DFT results

| Compound | System | Theory | Remark | Overall reaction energy per atom removed [eV] |
|---|---|---|---|---|
| GaF3(01-12) at its sixfold site | reaction Ga* + 3 F* + C2H6(g) → Ga vacancy + GaF2(C2H5)(g) + HF(g) at a top Ga atom (originally bonded to 6 F), 2.01 nm² cell | RPBE//r2SCAN+rVV10 | r2SCAN+rVV10 missed its lab check on which materials etch | 2.61 |